{"compound": "C16H18ClN3O", "space_group": "P-1", "method": "r2SCAN+rVV10", "electron density-of-states effective mass [m_e]": 5.5, "Nc at 300 K [per cm³]": 3.2e+20, "energy separation to the next conduction band [eV]": 0.04, "effective mass of holes [m_e]": 4.2, "hole density-of-states effective mass [m_e]": 5.2, "effective density of states for holes at T = 300 K [per cm³]": 3e+20}
{"compound": "cubic Cs4CaSn3Cl12", "space_group": "Im-3m", "method": "r2SCAN+rVV10", "electron density-of-states effective mass [m_e]": 1.4, "Nc at 300 K [per cm³]": 4.3e+19, "energy separation to the next conduction band [eV]": 0.00, "effective mass of holes [m_e]": 0.26, "hole density-of-states effective mass [m_e]": 0.25, "effective density of states for holes at T = 300 K [per cm³]": 3.1e+18}
{"compound": "Al2(Se2O5)(SeO3)2", "space_group": "Pc", "method": "DFT (r2SCAN)", "electron density-of-states effective mass [m_e]": 9.8, "Nc at 300 K [per cm³]": 7.6e+20, "energy separation to the next conduction band [eV]": 0.00, "effective mass of holes [m_e]": 7.3, "hole density-of-states effective mass [m_e]": 11, "effective density of states for holes at T = 300 K [per cm³]": 8.7e+20}
{"compound": "tetragonal Ac2ZrN2S2", "space_group": "I4/mmm", "method": "DFT (r2SCAN)", "electron density-of-states effective mass [m_e]": 0.95, "Nc at 300 K [per cm³]": 2.3e+19, "energy separation to the next conduction band [eV]": 0.04, "effective mass of holes [m_e]": 0.48, "hole density-of-states effective mass [m_e]": 1.3, "effective density of states for holes at T = 300 K [per cm³]": 3.8e+19}